| compound | system | method | remark | result |
|---|---|---|---|---|
| aqueous-phase scission of the germanium–oxygen bond in GeCl3-OGeH3 (a molecular model for GeO2) by HF | 3 added explicit waters, c(etchant) = 1 mol/L, along the associative path | ωB97M-V/C-PCM//B3LYP-D4 | this method missed its lab check | Gibbs free energy of the reactant complex relative to the separated reactants at 25 °C 41.3 kJ mol⁻¹; G(TS1) − ΣG(isolated reactants) at 25 °C (Ge–F bond formation and 2 H transfers) 41.8 kJ mol⁻¹; G_rel of the 1st intermediate (adduct, T = 25 °C, referenced to separated reactants) 25.1 kJ mol⁻¹; Gibbs free energy of TS2 (Ge–O bond formation with H transfer) relative to the separated reactants at 25 °C 42.3 kJ mol⁻¹; Gibbs free energy of the second intermediate (adduct) relative to the separated reactants at 25 °C 3.9 kJ mol⁻¹; G(TS3, Ge-O breaking + H transfer) − G(separated reactants) at 25 °C 47.8 kJ mol⁻¹ |
| Ge(GeH3)2(OH)-GeH3 + CH3COOOH reaction (aqueous Ge-Ge oxidation, cluster model of Ge) | 3 additional explicit water molecules, 1 M etchant, single-step oxidation | ωB97M-V/C-PCM//B3LYP-D4 | this method missed its lab check | Gibbs free energy of the reactant complex relative to the separated reactants at 25 °C 27.3 kJ mol⁻¹; ΔG of the product complex vs. separated reactants (25 °C) -352.1 kJ mol⁻¹ |
| hydrolytic Si–N scission by the acid H3O⁺(aq) in a Si(NH2)F2-NHSiH3 cluster representing silicon nitride | 3 added explicit waters, c(etchant) = 1 mol/L, along the associative path | r²SCAN-D4/SMD//B3LYP-D4 | this method missed its lab check | Gibbs free energy of the reactant complex relative to the separated reactants at 25 °C 27.4 kJ mol⁻¹; ΔG‡(TS1) vs. separated reactants (Si–O formation, 25 °C) 37.6 kJ mol⁻¹; G_rel of the 1st intermediate (adduct, T = 25 °C, referenced to separated reactants) -17.2 kJ mol⁻¹; Gibbs free energy of the second intermediate (adduct) relative to the separated reactants at 25 °C -20.6 kJ mol⁻¹; ΔG(TS3, 2 H transfers) vs. separated reactants at 25 °C -15.0 kJ mol⁻¹; Int3 adduct free energy vs. free reactants (25 °C) -40.7 kJ mol⁻¹ |
| the aqueous cleavage of the P-O bond of PO(OH)2-OSi(OH)3 (a cluster model of phosphosilicate glass) by H3PO4 | 3 further explicit waters, etchant at 1 mol/L, direct path with no adduct | ωB97M-V/C-PCM//B3LYP-D4 | this method missed its lab check | Gibbs free energy of the reactant complex relative to the separated reactants at 25 °C -3.7 kJ mol⁻¹; Gibbs energy of the transition state relative to the separated reactants (P-O forms, P-O breaks and H transfer, 25 °C) 162.5 kJ/mol; ΔG of the product complex vs. separated reactants (25 °C) 10.7 kJ mol⁻¹ |
| aqueous cleavage of the Si-N bond of Si(NH2)3-N(SiH3)2 (a cluster model of silicon nitride) by H2O2 (keeping its O-O bond) | 3 further explicit waters, etchant at 1 mol/L | ωB97M-V/SMD//B3LYP-D4 | this method missed its lab check | Gibbs free energy of the reactant complex relative to the separated reactants at 25 °C 16.3 kJ mol⁻¹; ΔG of the product complex vs. separated reactants (25 °C) -19.4 kJ mol⁻¹ |
| cleavage of the Si–O bond by aqueous HF2⁻ in the Si(OH)F2-OSiH3 cluster model of SiO2 | 2 added explicit waters, c(etchant) = 1 mol/L, along the associative path | LC-ωPBE-D3(BJ)/SMD//B3LYP-D4 | this method missed its lab check | Gibbs free energy of the reactant complex relative to the separated reactants at 25 °C 13.9 kJ mol⁻¹; ΔG‡(TS1) vs. separated reactants (Si–F formation, 25 °C) 24.6 kJ mol⁻¹; G_rel of the 1st intermediate (adduct, T = 25 °C, referenced to separated reactants) -2.6 kJ mol⁻¹; ΔG(TS2) vs. separated reactants (Si–F formation, 3 H transfers, 25 °C) 35.4 kJ mol⁻¹; Gibbs free energy of the second intermediate (adduct) relative to the separated reactants at 25 °C -16.3 kJ mol⁻¹; ΔG(TS3, 3 H transfers) vs. separated reactants at 25 °C 18.0 kJ mol⁻¹ |
| aqueous cleavage of the Si-N bond of Si(NH2)3-NHSiH3 (a cluster model of silicon nitride) by NH2OH (by its O) | 3 added explicit waters, c(etchant) = 1 mol/L, along the associative path | r²SCAN-D4/SMD//B3LYP-D4 | this method missed its lab check | Gibbs free energy of the reactant complex relative to the separated reactants at 25 °C 9.0 kJ mol⁻¹; Gibbs free energy of the first transition state (Si-O bond formation and H transfer) relative to the separated reactants at 25 °C 57.5 kJ mol⁻¹; G_rel of the 1st intermediate (adduct, T = 25 °C, referenced to separated reactants) -5.7 kJ mol⁻¹; Gibbs free energy of the second intermediate (adduct) relative to the separated reactants at 25 °C 41.1 kJ mol⁻¹; G(TS3, Si-N breaking + H transfer) − G(separated reactants) at 25 °C 46.9 kJ mol⁻¹; ΔG of the product complex vs. separated reactants (25 °C) -34.9 kJ mol⁻¹ |
| the aqueous oxidation of the Si-Si bond of SiH(GeH3)(SiH3)-SiH3 (a cluster model of SiGe) by peracetic acid | 3 further explicit waters, etchant at 1 mol/L, one-step oxidation | PBE0-D3(BJ)/SMD//B3LYP-D4 | this method missed its lab check | Gibbs free energy of the reactant complex relative to the separated reactants at 25 °C 21.7 kJ mol⁻¹; Gibbs energy of the transition state relative to the separated reactants (2 Si-O bonds form, Si-Si breaks, O-O breaks and 4 H transfers, 25 °C) 100.7 kJ/mol; ΔG of the product complex vs. separated reactants (25 °C) -431.6 kJ mol⁻¹ |
| Si–O bond cleavage in Si(OH)3-OSn(OH)3 (tin silicate cluster model) by HF2⁻ in aqueous solution | 3 added explicit waters, c(etchant) = 1 mol/L, along the associative path | ωB97M-V/C-PCM//B3LYP-D4 | this method missed its lab check; includes the metal's uptake of water; the metal may hold too few waters; forms with a further bridge, which can be much lower, were left out | Gibbs free energy of the reactant complex relative to the separated reactants at 25 °C -55.9 kJ mol⁻¹; ΔG‡(TS1) vs. separated reactants (Si–F formation, 25 °C) -12.5 kJ mol⁻¹; G_rel of the 1st intermediate (adduct, T = 25 °C, referenced to separated reactants) -29.0 kJ mol⁻¹; Gibbs free energy of the second intermediate (adduct) relative to the separated reactants at 25 °C -32.7 kJ mol⁻¹; ΔG(TS3, 3 H transfers) vs. separated reactants at 25 °C -8.1 kJ mol⁻¹; Int3 adduct free energy vs. free reactants (25 °C) -46.7 kJ mol⁻¹ |
| Ge–O bond cleavage in Ge(OH)3-OSi(OH)3 (a cluster model of SiGe oxide) by HF and H3O⁺ in aqueous solution | associative mechanism, 3 additional explicit waters, preformed etchant complex at 1 mol/L | ωB97M-V/SMD//B3LYP-D4 | this method missed its lab check | Gibbs free energy of the reactant complex relative to the separated reactants at 25 °C 24.5 kJ mol⁻¹; Gibbs free energy of the first transition state (Ge-F bond formation and H transfer) relative to the separated reactants at 25 °C 30.8 kJ mol⁻¹; G_rel of the 1st intermediate (adduct, T = 25 °C, referenced to separated reactants) 17.5 kJ mol⁻¹; Gibbs free energy change from the isolated reactants to the second transition state (hydrogen transfer) at 25 °C 20.4 kJ mol⁻¹; Gibbs free energy of the second intermediate (adduct) relative to the separated reactants at 25 °C 15.3 kJ mol⁻¹; Gibbs free energy of TS3 (Ge-O bond cleavage) relative to the separated reactants at 25 °C 21.6 kJ mol⁻¹ |
| oxidative attack of H2O2 in water on the Si–Si bond of SiH2-Si at a (100)-type edge of the hydrogen-terminated Si10 cage model of silicon | extra explicit H2O: 3, etchant: 1 mol/L, reaction type: multistep oxidation | r²SCAN-D4/SMD//B3LYP-D4 | this method missed its lab check | Gibbs free energy of the reactant complex relative to the separated reactants at 25 °C 28.4 kJ mol⁻¹; Gibbs free energy of the intermediate (bond intact) relative to the separated reactants at 25 °C 90.7 kJ mol⁻¹; Gibbs free energy of TS2 (Si–O bond formation, Si–Si and O–O bond cleavage) relative to the separated reactants at 25 °C 102.0 kJ mol⁻¹; ΔG of the product complex vs. separated reactants (25 °C) -428.2 kJ mol⁻¹ |
| oxidation of the Si–H bond in the silicon cluster model Si(SiH3)2(OH)–H by HO2⁻ in aqueous solution | extra explicit H2O: 3, etchant: 1 mol/L, reaction type: multistep oxidation | ωB97M-V/SMD//B3LYP-D4 | this method missed its lab check | Gibbs free energy of the reactant complex relative to the separated reactants at 25 °C -13.0 kJ mol⁻¹; ΔG‡(TS1) vs. separated reactants (Si–O formation, 25 °C) 13.9 kJ mol⁻¹; Gibbs free energy change for forming the intermediate adduct from the separated reactants at 25 °C -0.7 kJ mol⁻¹; free energy of the second transition state (H–O bond forming, Si–H and O–O bonds breaking, hydrogen transfer) with respect to the isolated reactants at 25 °C 49.1 kJ mol⁻¹; ΔG of the product complex vs. separated reactants (25 °C) -446.5 kJ mol⁻¹ |